First-principles data

Task: estimate the DFT (r2SCAN) result for a Ga atom (bonded to 4 O; 3.65 Å from the defect) at an O vacancy (charge 0; the missing O was bonded to 2 Ga and 2 Zn; nearest metals Ga at 1.5 Å, Zn at 1.8 Å, Zn at 1.9 Å, Ga at 2.4 Å and Zn at 3.5 Å) in amorphous InGaZnO4 generated with a cooling rate of 3 K/ps (remark: such values missed their lab check; a learned potential made the glass).
Answer: ⁷¹Ga C_Q 4.2 MHz and electric-field-gradient (EFG) asymmetry η 0.55

Q: What does LAK on r2SCAN geometries give for a Ga atom (neighbours O at 1.79, 1.80, 1.87 and 1.91 Å; nearest metal Zn at 2.93 Å; 2.42 Å from the defect) at interstitial H (charge +1; as a hydroxyl; nearest metals Ga at 2.4 Å, Ga at 2.5 Å, Ga at 2.8 Å, Ga at 2.8 Å and In at 3.2 Å) in amorphous indium gallium zinc oxide with an atomic ratio of In:Ga:Zn = 2:3:1 (remark: such values missed their lab check; a learned potential made the glass)?
A: The ⁷¹Ga C_Q is 25.7 MHz and the electric-field-gradient (EFG) asymmetry η is 0.36.

Task: estimate the DFT (r2SCAN) result for a Ga atom (bonded to 4 O; 3.87 Å from the defect) at an O vacancy (charge 0; the missing O was bonded to 1 In, 1 Ga and 1 Zn; nearest metals Ga at 1.5 Å, Zn at 1.6 Å, In at 2.2 Å, Zn at 3.3 Å and Zn at 3.4 Å) in amorphous indium gallium zinc oxide with an atomic ratio of In:Ga:Zn = 2:1:2 (remark: such values missed their lab check; a learned potential made the glass).
Answer: ⁷¹Ga C_Q -19.2 MHz and electric-field-gradient (EFG) asymmetry η 0.29

Q: What does DFT (r2SCAN) give for a Ga atom (bonded to 6 O at 1.90 to 2.14 Å) in amorphous indium-gallium oxide (2:1 In:Ga) (undefected host, quenched structure no. 2) (remark: such values missed their lab check; a learned potential made the glass)?
A: The ⁷¹Ga C_Q is 23.2 MHz and the electric-field-gradient (EFG) asymmetry η is 0.74.

Q: What does LAK on r2SCAN geometries give for a Ga atom (bonded to 4 O; 3.73 Å from the defect) at an O vacancy holding one H (charge -1; as H on metal; the missing O was bonded to 2 Ga and 1 Zn; nearest metals Ga at 1.9 Å, Zn at 1.9 Å, Ga at 2.4 Å, Zn at 3.2 Å and Ga at 3.3 Å) in amorphous Ga-Zn oxide (Ga:Zn = 1:1) (remark: such values missed their lab check; a learned potential made the glass; metals trap two of the electrons, and in HSE06 such forms are almost never as stable as charge +1)?
A: The ⁷¹Ga C_Q is 15.4 MHz.

Task: estimate the LAK on r2SCAN geometries result for a Ga atom (bonded to 5 O at 1.84 to 2.14 Å) in amorphous Ga-Zn oxide (Ga:Zn = 5:1) (defect-free, quenched sample 1) (remark: such values missed their lab check; a learned potential made the glass; the sign means little, as η is near 1).
Answer: ⁷¹Ga C_Q 15.3 MHz

Task: estimate the HSE06 on r2SCAN geometries result for a Ga atom (bonded to 4 O; 3.21 Å from the defect) at an O vacancy holding one H (charge -1; as H on metal; the missing O was bonded to 3 Ga; nearest metals Ga at 1.6 Å, Ga at 1.9 Å, Ga at 2.4 Å, Ga at 3.2 Å and Ga at 3.5 Å) in amorphous-phase Ga2O3 (remark: such values missed their lab check; a learned potential made the glass; metals trap two of the electrons, and in HSE06 such forms are almost never as stable as charge +1).
Answer: ⁷¹Ga C_Q 10.8 MHz

Task: estimate the HSE06 on r2SCAN geometries result for a Ga atom (bonded to 4 O; 3.79 Å from the defect) at an O vacancy (charge +2; the missing O was bonded to 2 In and 1 Zn; nearest metals In at 2.2 Å, In at 2.5 Å, Zn at 2.7 Å, Ga at 3.4 Å and Ga at 3.5 Å) in amorphous indium gallium zinc oxide with an atomic ratio of In:Ga:Zn = 1:3:2 (remark: such values missed their lab check; a learned potential made the glass; includes a lasting rearrangement of the glass; the sign means little, as η is near 1).
Answer: ⁷¹Ga C_Q -19.8 MHz